Computed values

BCsHgSe3 [Cmcm]
functional: HSEsol, of the electrons alone, at long wavelengths
birefringence: 0.636
refractive index: 2.038

LiZnInWN4 [Pc]
functional: HSE06 hybrid DFT
volume: 13 Å³ per atom